TbZn(100)/PtSn(10-10), fit 3 / r²SCAN+rVV10 / ideal work of separation 2.79 J/m2 / minimum atom–atom distance between film and substrate 2.87 angstrom / V_CPD -1.47 eV
ZrSiO4(100)/BAs(111)A, fit 2 / r²SCAN+rVV10 / ideal work of separation 1.35 J/m2 / minimum atom–atom distance between film and substrate 1.48 angstrom / interface dipole 0.0265 eV
Mg(0001)/PaAs2(001) / r²SCAN+rVV10 / ideal work of separation 1.40 J/m2 / minimum atom–atom distance between film and substrate 2.70 angstrom / V_CPD -0.740 eV
F-43m CuCl(110) on P63mc AlN(11-20) / r²SCAN+rVV10 / ideal work of separation 1.14 J/m2 / minimum atom–atom distance between film and substrate 1.93 angstrom / interface dipole 0.686 eV
Mg(10-10)/VP(10-10) / r²SCAN+rVV10 / ideal work of separation 1.67 J/m2 / minimum atom–atom distance between film and substrate 2.49 angstrom / V_CPD -1.21 eV
CoGe2(201)/GaP(110) / r²SCAN+rVV10 (remark: this method failed a lab check: work of separation) / ideal work of separation 1.31 J/m2
NbAu2(10-10)/MnO2(100) / r²SCAN+rVV10 (remark: this method failed a lab check: work of separation) / ideal work of separation 4.27 J/m2
Cd(10-11)/MgTi2O5(001) / r²SCAN+rVV10 (remark: this method failed a lab check: work of separation) / ideal work of separation 0.640 J/m2
Na2O(111)/MgTi2O5(001) / r²SCAN+rVV10 / ideal work of separation 1.12 J/m2 / minimum atom–atom distance between film and substrate 2.01 angstrom / interface dipole -2.42 eV
c-BN(100)/rhombohedral Al2O3(11-23) / r²SCAN+rVV10 / ideal work of separation 3.22 J/m2 / minimum atom–atom distance between film and substrate 1.45 angstrom / interface dipole 1.76 eV
GaP(110)/SrMg2As2(0001) / r²SCAN+rVV10 / ideal work of separation 0.801 J/m2 / minimum atom–atom distance between film and substrate 2.45 angstrom / interface dipole 1.50 eV
CuAl2(110)/MgF2(101), fit 2 / r²SCAN+rVV10 (remark: this method failed a lab check: work of separation) / ideal work of separation 0.513 J/m2
SrS(100)/InP(110), fit 2 / r²SCAN+rVV10 / ideal work of separation 0.371 J/m2 / minimum atom–atom distance between film and substrate 2.72 angstrom / interface dipole -0.941 eV
Pt(111)/Pd2B(101), fit 4 / r²SCAN+rVV10 / ideal work of separation 3.82 J/m2 / minimum atom–atom distance between film and substrate 2.05 angstrom / V_CPD 0.656 eV
NiSi3P4(102)/tetragonal ZrO2(001), fit 3 / r²SCAN+rVV10 / ideal work of separation 0.772 J/m2 / minimum atom–atom distance between film and substrate 1.68 angstrom / interface dipole 0.152 eV
CoSi2(111)/LaMg(111), fit 2 / r²SCAN+rVV10 / ideal work of separation 2.93 J/m2 / minimum atom–atom distance between film and substrate 2.70 angstrom / V_CPD 2.74 eV
ZrSi2(001)/BaAgP(10-12) / r²SCAN+rVV10 (remark: this method failed a lab check: work of separation) / ideal work of separation 1.36 J/m2
Cmce LaOS(201) on F-43m InP(100) / r²SCAN+rVV10 / ideal work of separation 0.870 J/m2 / minimum atom–atom distance between film and substrate 2.12 angstrom / interface dipole -0.837 eV
ScPd3(100)/SrTiO3(100) / r²SCAN+rVV10 (remark: this method failed a lab check: work of separation) / ideal work of separation 2.01 J/m2
Fm-3m LaTe(100) on Pm-3n Nb3Ge(100) / r²SCAN+rVV10 / ideal work of separation 1.71 J/m2 / minimum atom–atom distance between film and substrate 2.85 angstrom / V_CPD -1.21 eV
TiN(100)/AcOBr(001) / r²SCAN+rVV10 (remark: this method failed a lab check: work of separation) / ideal work of separation 0.433 J/m2
I41/amd TiO2(112) on Pm-3m PbTiO3(100) / r²SCAN+rVV10 / ideal work of separation 1.54 J/m2 / minimum atom–atom distance between film and substrate 1.85 angstrom / interface dipole 1.41 eV
CrN(100)/TiO2(100) (P4_2/mnm) / r²SCAN+rVV10 / ideal work of separation 1.57 J/m2 / minimum atom–atom distance between film and substrate 1.92 angstrom / interface dipole -1.31 eV
Pm-3m RuAl(110) on Fm-3m Rb2O(111) / r²SCAN+rVV10 (remark: this method failed a lab check: work of separation) / ideal work of separation 0.598 J/m2
Pm-3m YAg(111) on Fm-3m Ni(111) / r²SCAN+rVV10 / ideal work of separation 3.15 J/m2 / minimum atom–atom distance between film and substrate 2.57 angstrom / V_CPD -1.38 eV
SnF4(001)/Sc2Te3(001) / r²SCAN+rVV10 / ideal work of separation 0.565 J/m2 / minimum atom–atom distance between film and substrate 2.04 angstrom / interface dipole 2.05 eV
Mg(10-11)/Mo3B2(100), fit 2 / r²SCAN+rVV10 / ideal work of separation 2.78 J/m2 / minimum atom–atom distance between film and substrate 2.30 angstrom / V_CPD -0.724 eV
PbSe(111)/InP(111)B, fit 3 / r²SCAN+rVV10 / ideal work of separation 1.00 J/m2 / minimum atom–atom distance between film and substrate 2.79 angstrom / interface dipole -0.715 eV
Na(110)/Mg(10-11) / r²SCAN+rVV10 / ideal work of separation 0.813 J/m2 / minimum atom–atom distance between film and substrate 3.21 angstrom / V_CPD -0.928 eV
film of Ta(110) on ZrO2(100) (polar orthorhombic hafnia structure) / r²SCAN+rVV10 (remark: this method failed a lab check: a work of adhesion's change between two substrates) / ideal work of separation 2.67 J/m2 / work of adhesion (capped at twice the metal surface energy) 2.67 J/m2 / Young–Dupré contact angle 93.8 °
PbTe(100)/CaO2(001) / r²SCAN+rVV10 / ideal work of separation 0.409 J/m2 / minimum atom–atom distance between film and substrate 3.22 angstrom / interface dipole 0.123 eV
Sr(0001)/MoSe2(0001) / r²SCAN+rVV10 (remark: this method failed a lab check: work of separation) / ideal work of separation 0.972 J/m2